Formula	Symmetry	Case	Method	Remark	net spin moment [μ_B/atom]
Rh₂CoAl₂	I4/mmm	-	r²SCAN	-	0.6
FeCo₃Ni₃	P6₃/m	-	HSE06	-	1.5
VMnIrNi	Pmmm	-	WC	doubtful	0.3
TiCo₄Cu	F4̄3m	-	LDA	doubtful	0.6
UCu₂P₂	P3̄m1	-	HSE06	-	0.4
Fe₅CoNi₂	I4/mmm	biaxially strained by -2% in the (001) plane	PBEsol	-	1.8
NbTa₃Co₇Cu	P3m1	+3% [11̄00]/[0001] shear strain	PBEsol	-	0.2
Fe₃CoPdIr	P3m1	-	HISS	-	2.1
MgMn₂NbO₆	P1	-	optPBE-vdW	-	0.1
Co₂Pt₂PdNi	P4mm	(001)-plane biaxial strain: +1.5%, cell clamped out of plane	AM05	-	0.9
Mg₃HfTi₂Ag₆	Cmmm	+2% uniaxial deformation along [100]	PBEsol	-	0.2
PdCo₆	C2/m	-	r²SCAN	-	1.6